Computed values

Compound	Symmetry	Functional	Volume per atom [Å^3/atom]
BiSeO	I4/mmm	r2SCAN meta-GGA	20.7
Sc3AlC	P63/mmc	HSE06 hybrid DFT	18.9
Cs2Al2P2S	C2/m	DFT (PBEsol)	27.1
HfTiTe6	Pm	r²SCAN+D3(BJ)-ATM	28.4